| crystal | case | method | remark | molecular E_ads, negative for exothermic adsorption [eV] |
|---|---|---|---|---|
| methyl-terminated amorphous SiO2 with residual OH (2.8 Si-CH3 and 1.4 OH per nm²), a model of SiOCH | bis(ethylcyclopentadienyl)ruthenium adsorbed on a full inhibitor layer of (dimethylamino)dimethyl(3,3,3-trifluoropropyl)silane (bound by SiMe2(C2H4CF3)(NMe2) + H* → SiC5H10F3* + C2H7N; 0.7 per nm²), 1.45 nm² cell | HSE06-D3(BJ)//r2SCAN+rVV10 | not checked against measurements; one patch of a glass that a learned potential made; the slab may have a lower form | -0.80 |